Formula	Symmetry	Method	Mean electron mass [electron masses]
CdZn2Sn3S3Se3	Cm	DFT (PBEsol)	0.72